First-principles data

Compound; Case; Theory; Remark; Result
aqueous Ga-Sb scission with H3PO4 as the etching species (Ga(OH)2(H2O)-SbH2 cluster for GaSb); 3 additional explicit water molecules, 1 M etchant, pathway in which the metal first binds the incoming group; r2SCAN-D4/SMD//B3LYP-D4; "this method missed its lab check; in ωB97M-V/SMD it lies below a neighboring minimum, so is no barrier from that side; the vibrations don't confirm a saddle; includes the metal's uptake of water; the metal may hold too few waters"; Gibbs free energy of TS3 (Ga-Sb bond cleavage) relative to the separated reactants at 25 °C 5.8 kJ mol⁻¹
cleavage of the Ge–O bond by H3PO4 in water for the Ge(OH)F2-OSiH3 cluster model of oxidized SiGe; 3 additional explicit water molecules, 1 M etchant, associative mechanism; PBE0-D3(BJ)/SMD//B3LYP-D4; "this method missed its lab check; in ωB97M-V/SMD it lies below a neighboring minimum, so is no barrier from that side"; "G_rel of the 3rd TS (H transfer, T = 25 °C, zero at separated reactants) -9.9 kJ mol⁻¹; fourth transition-state free energy with respect to infinitely separated reactants (hydrogen transfer, 25 °C) 4.1 kJ mol⁻¹"
Si(NH2)F2-N(SiH3)2 + N(CH3)4⁺/OH⁻ reaction in water (Si–N cleavage, silicon nitride cluster model); with 3 extra water molecules treated explicitly, 1 mol L⁻¹ preassembled etchant, via an associative pathway; ωB97M-V/SMD//B3LYP-D4; "this method missed its lab check; in ωB97M-V/SMD it lies below a neighboring minimum, so is no barrier from that side"; G_rel of the 3rd TS (H transfer, T = 25 °C, zero at separated reactants) -9.7 kJ mol⁻¹
the aqueous cleavage of the Si-Si bond of SiF3-SiH2PH2 (a cluster model of phosphorus-doped silicon) by OH⁻; 3 further explicit waters, etchant at 1 mol/L, associative path; r2SCAN-D4/SMD//B3LYP-D4; "this method missed its lab check; in ωB97M-V/SMD it lies below a neighboring minimum, so is no barrier from that side"; ΔG(TS3, 2 H transfers) vs. separated reactants at 25 °C -23.6 kJ mol⁻¹